r2SCAN+rVV10 run on regular Al–O bond near the Al2O3/Si(001) interface, 1.8 Å into the amorphous Al2O3 from interface 1, the upper (001) face of Si against Al2O3, total charge 0, reaction: Al-O + H2 → Al-H + H-O (remark: one path at one site in one model; not checked against measurements) finished: barrier for the forward reaction = 1.45 eV, Ea,rev = 0.46 eV, reaction energy (negative = exothermic) = 0.99 eV
HSE run on carbon dangling bond back-bonded to three silicon atoms near the interface of SiO2 on the polar basal faces of 4H-SiC (model #3), 0.7 Å into the 4H-SiC from interface 2, the C face, (000-1), of 4H-SiC against SiO2, total charge 0, reaction: C-H → bare C + H in a nearby bond (remark: one path at one site in one model; the bonds that change differ from those named; this method missed its lab check) finished: barrier for the forward reaction = 3.72 eV, Ea,rev = 0.33 eV, reaction energy (negative = exothermic) = 3.39 eV
r²SCAN run on a regular Si-O bond near the interface of SiO2 on Si0.5Ge0.5(001) strained to Si, 0.6 Å into the Si0.5Ge0.5 from interface 1, total charge 0, reaction: Si-O + NH3 → Si-NH2 + H-O (remark: one path at one site in one model; the bonds that change differ from those named; more than one step, with one saddle converged; not checked against measurements) finished: barrier for the forward reaction = 1.76 eV, Ea,rev = 0.25 eV
r²SCAN run on regular Si-O bonding site near the all-amorphous interface of Al2O3 on SiO2, 0.4 Å into the amorphous Al2O3 from interface 1, total charge 0, reaction: Si-O + H2 → Si-H + H-O (remark: one path at one site in one model; more than one step, with one saddle converged; not checked against measurements) finished: barrier for the forward reaction = 3.02 eV, Ea,rev = 2.19 eV
HSE run on a Ge dangling bond (backed by three Ge) near the interface of Al2O3 on Ge(001), 0.7 Å into the Ge from interface 1, the upper (001) face of Ge against Al2O3, total charge 0, reaction: Ge-H + H′2 → Ge-H′ + HH′ (remark: one path at one site in one model; an end point may not be fully relaxed; more than one step, with one saddle converged; the path dips below its start; HSE06 and r2SCAN have different tops; not checked against measurements) finished: barrier for the forward reaction = 0.24 eV
HSE run on unbroken Si–Si bond near the interface of SiO2 with relaxed Si0.25Ge0.75(001), 0.7 Å into the Si0.25Ge0.75 from interface 2, total charge 0, reaction: Si-Si + NH3 → Si-NH2 + H-Si (remark: one path at one site in one model; an end point may not be fully relaxed; more than one step, with one saddle converged; the path dips below its start; not checked against measurements) finished: barrier for the forward reaction = 1.93 eV
HSE run on an N dangling bond (backed by two Ga and one Al) near the interface of Al2O3 on Al0.25Ga0.75N(0001), 1.1 Å into the Al0.25Ga0.75N from interface 2, the N face, (000-1), of Al0.25Ga0.75N against Al2O3, total charge 0, reaction: N-H → bare N + H on a nearby anion (remark: one path at one site in one model; not checked against measurements) finished: barrier for the forward reaction = 2.15 eV, Ea,rev = 0.06 eV, reaction energy (negative = exothermic) = 2.09 eV
r2SCAN+rVV10 run on regular Si-N bond near the interface of nitrided SiO2 on Si0.75Ge0.25(110) strained to Si, 0.2 Å into the amorphous SiO2 from interface 1, total charge 0, reaction: Si-N + H2 → Si-H + H-N (remark: one path at one site in one model; may include a change elsewhere in the stack; not checked against measurements) finished: barrier for the forward reaction = 1.02 eV, Ea,rev = 1.83 eV, reaction energy (negative = exothermic) = -0.81 eV
HSE run on missing O atom near the interface of noncrystalline SiO2 with the β-Ga2O3(-201) surface, 1.5 Å into the amorphous SiO2 from interface 1, total charge +1, reaction: among the atoms of Si-H-Si, a step that breaks Ga-O, O-Si and Si-H and forms Ga-O, Ga-O and O-H (remark: one path at one site in one model; a more direct path may be much lower; may include a change elsewhere in the stack; not checked against measurements) finished: barrier for the forward reaction = 3.05 eV, Ea,rev = 1.62 eV
r²SCAN run on As dangling bond on an As–As pair whose other back-bonds go to two Ga, near the Al2O3/As-terminated GaAs(001) interface, 1.2 Å into the GaAs from interface 1, the upper As-terminated (001) face of GaAs against Al2O3, total charge 0, reaction: As• + H2O → As-OH + H (remark: one path at one site in one model; the released atom ends up bonded, not free; not checked against measurements) finished: barrier for the forward reaction = 0.86 eV, Ea,rev = 0.97 eV, reaction energy (negative = exothermic) = -0.11 eV
HISS run on a regular Al-O bond near the interface of Al2O3 on As-terminated In0.5Ga0.5As(001), 1.0 Å into the amorphous Al2O3 from interface 1, the upper As-terminated (001) face of In0.5Ga0.5As against Al2O3, total charge 0, reaction: Al-O + NH3 → Al-NH2 + H-O (remark: one path at one site in one model; the bonds that change differ from those named; an end point may not be fully relaxed; not checked against measurements) finished: barrier for the forward reaction = 3.00 eV
RPBE run on Si dangling bond back-bonded to three N atoms near the interface of Si3N4 on the polar faces of Al0.25Ga0.75N, 1.0 Å into the amorphous Si3N4 from interface 2, the N face, (000-1), of Al0.25Ga0.75N against Si3N4, total charge 0, reaction: Si-H + HCl → Si-Cl + H2 (remark: one path at one site in one model; not checked against measurements) finished: barrier for the forward reaction = 0.48 eV, Ea,rev = 0.65 eV, reaction energy (negative = exothermic) = -0.18 eV
HSE run on intact Si–N bond near the interface between Si2N2O and Si(001), 2.2 Å into the amorphous Si2N2O from interface 1, total charge 0, reaction: Si-N + H2 → Si-H + H-N (remark: one path at one site in one model; the top is that of the reactants' approach, before the bond breaks; not checked against measurements) finished: barrier for the forward reaction = 0.89 eV, Ea,rev = 1.77 eV
HISS run on dangling bond of N3≡Ga• type near the GaN(0001)/Al2SiO5 interface, 0.9 Å into the GaN from interface 1, the Ga face, (0001), of GaN against Al2SiO5, total charge 0, reaction: Ga-H + H′2 → Ga-H′ + HH′ (remark: one path at one site in one model; not checked against measurements) finished: barrier for the forward reaction = 1.06 eV, Ea,rev = 0.80 eV, reaction energy (negative = exothermic) = 0.26 eV
r²SCAN run on an O vacancy near the interface of orthorhombic Hf0.5Zr0.5O2(100) on amorphous Al2O3, 0.0 Å into the amorphous Al2O3 from interface 1, total charge +2, reaction: H in the O vacancy + H on a nearby anion → the vacancy + H2 (remark: one path at one site in one model; not checked against measurements) finished: barrier for the forward reaction = 1.02 eV, Ea,rev = 0.15 eV, reaction energy (negative = exothermic) = 0.87 eV
LC-ωPBE run on C dangling-bond defect with three C back-bonds near the SiO2/diamond(111) interface, 0.7 Å into the diamond from interface 2, total charge 0, reaction: C• + H2 → C-H + H (remark: one path at one site in one model; not checked against measurements) finished: barrier for the forward reaction = 0.54 eV, Ea,rev = 0.69 eV, reaction energy (negative = exothermic) = -0.14 eV
HISS run on near-interfacial oxygen vacancy in the HfO2/Si(001) system, 6.5 Å into the amorphous HfO2 from interface 1, the upper (001) face of Si against HfO2, total charge 0, reaction: the O vacancy + H2 → 2 H on its cations (remark: one path at one site in one model; the start was held apart, and is no minimum; the H2 is bound to the site; a doubtful saddle; no saddle lies above both ends; not checked against measurements) finished: barrier for the forward reaction = 0.00 eV
HSE run on an O vacancy near the interface of amorphous La2O3 on amorphous SiO2, 1.2 Å into the amorphous SiO2 from interface 1, total charge 0, reaction: Si-Si + a free H atom → Si• + H-Si, or a bridge of H (remark: one path at one site in one model; not checked against measurements) finished: barrier for the forward reaction = 0.08 eV, Ea,rev = 1.29 eV, reaction energy (negative = exothermic) = -1.21 eV
HISS run on V_N near the interfaces of SiO2 on polar-terminated GaN, 3.9 Å into the GaN from interface 1, the Ga face, (0001), of GaN against SiO2, total charge +1, reaction: the N vacancy + H2 → 2 H on its cations (remark: one path at one site in one model; the H2 is bound to the site; not checked against measurements) finished: barrier for the forward reaction = 0.13 eV
HISS run on a Si dangling bond (backed by three O) near the interface of SiO2 on Si(001) (model 3), 3.6 Å into the amorphous SiO2 from interface 2, total charge 0, reaction: Si-H + H2O → Si-OH + H2 (remark: one path at one site in one model; an end point may not be fully relaxed; not checked against measurements) finished: barrier for the forward reaction = 1.70 eV, Ea,rev = 2.34 eV, reaction energy (negative = exothermic) = -0.64 eV
LC-ωPBE run on regular Si-O bonding site near the all-amorphous interface of Y2O3 on SiO2, 0.7 Å into the amorphous SiO2 from interface 1, total charge 0, reaction: among the atoms of Si-O + a free H atom, a step that breaks Y-O, Y-O and Si-O and forms Y-O, Y-O, Y-O and O-H (remark: one path at one site in one model; a more direct path may be much lower; an end point may not be fully relaxed; may include a change elsewhere in the stack; not checked against measurements) finished: barrier for the forward reaction = 1.47 eV, Ea,rev = 2.01 eV
r2SCAN+rVV10 run on regular Al–O bond near the a-Al2O3/monolayer WSe2 interface, 1.8 Å into the amorphous Al2O3 from interface 1, total charge 0, reaction: among the atoms of Al-O + HF, a step that breaks Al-O and O-H and forms Al-F and O-H (remark: one path at one site in one model; a more direct path may be much lower; may include a change elsewhere in the stack; the top is that of the reactants' approach, before the bond breaks; not checked against measurements) finished: barrier for the forward reaction = 0.67 eV, Ea,rev = 0.10 eV
RPBE run on Si dangling bond with back-bonds to two Si and one Ge near the interface between the HfO2/SiO2 bilayer and Si0.5Ge0.5(001) pseudomorphic to Si, 0.5 Å into the Si0.5Ge0.5 from interface 1, the upper (001) face of Si0.5Ge0.5 against SiO2, total charge 0, reaction: Si-H → bare Si + H in a nearby bond (remark: one path at one site in one model; the same calculation in HSE06 missed its lab check) finished: barrier for the forward reaction = 2.29 eV
r2SCAN+rVV10 run on normal Ga-O bond in the near-interface region of Al2O3 on GaN(0001), 0.1 Å into the amorphous Al2O3 from interface 1, the Ga face, (0001), of GaN against Al2O3, total charge 0, reaction: among the atoms of Ga-O + HF, a step that breaks Ga-O, Al-F, O-H and Al-F and forms Ga-F, O-H, O-Al and O-Al (remark: one path at one site in one model; a more direct path may be much lower; not checked against measurements) finished: barrier for the forward reaction = 1.99 eV, Ea,rev = 0.65 eV